LiCaSn [P6̄m2] by WC → mean atomic volume 24 Å³ per atom
Ag₃Zn₃Pb₂ [Pmm2], on the lattice of Ag3Zn3Sn2 by DFT-PBEsol → DOS within ~0.2 eV of EF 0.304 states/eV per atom
TaTiC2 [P4/mmm], +0.8% uniaxial strain along [100] by SCAN → theoretical energy gap 0.0 eV
NiAuPb4 [I422] by MACE-MPA-0 (machine-learned potential) → mean atomic volume 25 Å³ per atom
GaAlAsSb [R3m], +2% uniaxial strain along [0001] by DFT-PBEsol → lowest optical phonon frequency at Γ (imaginary shown as negative) 55.57 cm⁻¹
magnesite (MgCO₃), at 5 GPa by DFT-PBEsol → lowest optical phonon frequency at Γ (imaginary shown as negative) 222.5 cm⁻¹
B₄N₃Sb [P3m1] by PET-OMAD-S (machine-learned potential) → mean atomic volume 9 Å³ per atom
stishovite (SiO₂) by RPBE (remark: doubtful: it includes the strain energy of another functional's geometry) → enthalpy of formation -2.4 eV atom⁻¹ [expt.: formation enthalpy -874.4 kJ/mol (stishovite, 298 K)]
AuSbO₂ [R3̄m] by PBE+D3(BJ) (remark: doubtful) → DOS within ~0.2 eV of EF 0.059 states/eV per atom
Sc₃InN₄ [R3̄m], -2% biaxial strain in the (0001) plane by DFT-PBEsol → me* 0.39 m₀
TlGaF₄ [I4̄m2] by DFT-PBEsol → mean atomic volume 17 Å³ per atom
CdZn3S4 [P3m1], +1.5% biaxial strain in the (0001) plane by Stillinger-Weber (force field) → E_strained − E_unstrained 4.227 meV atom⁻¹, mean in-plane stress σ∥ (positive = tensile) 2.184 GPa
In2AlSb3 [Cm], Cm order with 44% unlike pairs by DFT-PBEsol → theoretical energy gap 0.2 eV
InGa₂AlSb₄ [Cm] by DFT (LDA) → lowest optical phonon frequency at Γ (imaginary shown as negative) 37.20 cm⁻¹
simple cubic Bi by DFT (LDA) (remark: doubtful: it includes the strain energy of another functional's geometry) → ΔE relative to C2/m 4.13 meV atom⁻¹
Sb [P6₃/mmc] by SCAN → DOS within ~0.2 eV of EF 0.640 states/eV per atom, mean carrier speed at the Fermi energy 11.54 10⁵ m/s